Computed values

When Bi2CoFeO6 in P4mm is calculated with PBEsol, the density is 8.21 g/cm³.
We ran r2SCAN+U on MnO₅V₂ in No. 9 and found that its volume is 10.5 Å³/atom.
In the lab, Pt3Zr (P63/mmc) shows a formation enthalpy of -552 kJ/mol (298 K). We ran the RPA on formation and cohesion (on PBEsol's orbitals) on L12 Pt₃Zr in No. 221 (remark: from hcp Zr) and found that its formation energy by the RPA is -1.09 eV per atom.
We ran PBE on Be₂F₇In in No. 5 and found that its density is 3.29 g/cm³, its energy above competing phases is 22 meV/atom and its cohesive energy is 4.72 eV/atom.
We ran r²SCAN on FePSc in No. 62 and found that its spin polarisation of a current along its best direction is 0.0 %, its largest altermagnetic splitting is 0.00 eV, its mean altermagnetic splitting is 0.000 eV and its lead of the best altermagnetic order over the best other is -48.0 meV per magnetic atom.
We ran r2SCAN+rVV10 on AgCd₂CsF₆ in No. 26 and found that its energy of formation is -2.31 eV/atom.
When AlAsCrO₇ in No. 2 (non-spin-polarized) is calculated with r²SCAN, the density is 3.59 g/cm³ and the cohesive energy is 4.95 eV/atom.
We ran r²SCAN on Mn3Sb in Cmcm and found that its bulk modulus is 68 GPa.
We ran r2SCAN+U on Fe2P2O7 in P21/c and found that its net moment is 0.00 μB/atom.
When BaBiS₂Te in No. 14 is calculated with HSE06, the theoretical band gap is 0.00 eV.
We ran HSE06 on BaO₆Ra₂W in No. 148 and found that its theoretical least direct gap is 4.28 eV.
We ran r2SCAN linear response on ordered NiTe₀.₅Se₀.₅ in No. 187 and found that its Curie-Weiss temperature by linear response is -461 K.
We ran r²SCAN on LaNiAl2 in Cmcm and found that its energy of formation is -0.61 eV/atom.
We ran r²SCAN on Sr2CdBr6 in R-3m and found that its density is 3.98 g/cm³, its energy above competing phases is 63 meV/atom and its cohesive energy is 3.31 eV/atom.
We ran rev-vdW-DF2 on K2PtBr4 in P4/mmm and found that its net moment is 0.00 μB/atom.
When Ba₂Co₂O₅ in No. 15 (transition: Néel) is calculated with r2SCAN linear response, the Curie-Weiss temperature by linear response is -1031 K, the magnon bandwidth by linear response is 147 meV and the magnon speed by linear response is 53.6 km/s.